{"compound": "AlCuGeTe₄", "space_group": "I4̄, no. 82", "method": "DFT-r2SCAN", "electronic part of the relative permittivity at the r²SCAN level": 11.78}
{"compound": "orthorhombic lanthanum borate", "method": "DFT-r2SCAN", "electronic part of the relative permittivity at the r²SCAN level": 3.58}
{"compound": "Mg3HgTe4", "space_group": "P-43m", "method": "DFT-r2SCAN", "electronic part of the relative permittivity at the r²SCAN level": 6.29}
{"compound": "Ga₂Si₂O₇", "space_group": "C2/c, no. 15", "method": "DFT-r2SCAN", "electronic part of the relative permittivity at the r²SCAN level": 2.99}
{"compound": "YScO₄", "space_group": "Cm, no. 8", "method": "DFT-r2SCAN", "electronic part of the relative permittivity at the r²SCAN level": 4.20}
{"compound": "MoZnSr₂O₆", "space_group": "P2₁/c, no. 14", "method": "DFT-r2SCAN", "electronic part of the relative permittivity at the r²SCAN level": 4.83}
{"compound": "Zn₂CdTe₃", "space_group": "Cc, no. 9", "method": "DFT-r2SCAN", "electronic part of the relative permittivity at the r²SCAN level": 7.76}
{"compound": "calcite-type scandium borate", "space_group": "R3̄c, no. 167", "method": "DFT-r2SCAN", "electronic part of the relative permittivity at the r²SCAN level": 3.63}